Computed values

## near-interfacial O_i defect in an a-Al2O3/a-SiO2 stack, in SiO2 (amorphous), d = 0.7 Å from interface 2, bonded neighbours 1 Al + 1 Si and 1 Al + 1 Si in charge states +1 and -2, respectively
r²SCAN results
remark: one site in one model; the defect moves or rebonds away from this site; its depth differs with its charge; the same calculation in HSE06 missed its lab check
(0/-1) charge transition level above the VBM of amorphous Al2O3: 0.78 eV
(-1/-2) charge transition level above the VBM of amorphous Al2O3: 1.42 eV